First-principles data

Q: What does HSE06 give for Rb2KInIBr3 in Pm?
A: The average nearest-neighbor distance around Br (CN = 6) is 3.451 angstrom and the average nearest-neighbor distance around I (CN = 6) is 3.557 angstrom.

Q: What does HSE06 give for Rb2KInI2Br2 in P2/m, #10?
A: The average nearest-neighbor distance around Br (CN = 6) is 3.540 angstrom and the average nearest-neighbor distance around I (CN = 6) is 3.540 angstrom.